Crystal; Space group; Case; Method; Remark; Result
Ge3AsTe6; P21/m; -; r2SCAN+rVV10; -; K0 29 GPa
Pr-Mg-Ni-Al compound PrMg2Ni7Al2; R-3m; -; r2SCAN; 4f moments left out; net magnetic moment μ 0.00 Bohr magnetons per atom
Mg5Al2; Ibam; (101) surface; r2SCAN; -; E_surf 0.78 J/m²
Mg-Rh-Ga compound Mg3Rh3Ga; Cmmm; -; LDA; -; formation energy per atom -0.54 eV/atom
lithium copper gallium selenide LiCuGa2Se4; I-4; (1 0 0)-oriented surface; r2SCAN; -; E_surf 0.56 J/m²
NaAg7Mg16Al8Te32; I-42m; -; HSEsol; -; average volume per atom 31.7 Å³ per atom
bismuth niobium oxide BiNb3O9; P21/m; (2 0 -3)-oriented surface; r2SCAN; -; E_surf 0.80 J/m²
Gd-Cu compound GdCu5; P6/mmm; -; r2SCAN; -; "shear modulus 46 GPa; elastic modulus 121 GPa"